First-principles data

According to RPBE//rev-vdW-DF2, the reaction SiHN(C(CH3)(NCH3))(CH3)* → SiN(C(CH3)(NCH3))(CH3)* + H* on Ru(0001) (remark: not checked against measurements) has a ΔE<sub>r</sub> (each adsorbed species calculated separately) of -0.07 eV.
At the rev-vdW-DF2 level, the reaction MoH2(EtCp)* → MoH(EtCp)* + H* on Mo(110) (remark: this method puts whole depositions too far uphill) shows a ΔE<sub>r</sub> (each adsorbed species calculated separately) of -0.13 eV.
According to rev-vdW-DF2//r2SCAN+rVV10, the reaction [C5H9O2]* + HfCp(NMe2)3 → NMe2* + [C5H9O2]Hf(C5H5)(NMe2)2 (HfCp(NMe2)3 = (cyclopentadienyl)tris(dimethylamido)hafnium) at a full inhibitor layer of pivalic acid (bound by tBuCOOH + OH* → C5H9O2* + H2O; 2.8 per nm²), less one molecule per cell, on amorphous SiO2 with 4.1 OH per nm² (1.45 nm² cell) (remark: not checked against measurements; one patch of a glass that a learned potential made; the slab has a lower form) has a reaction energy to the adsorbed products, relative to the separated reactants of -1.44 eV and a net reaction energy with reactants and products at infinite separation of -0.55 eV.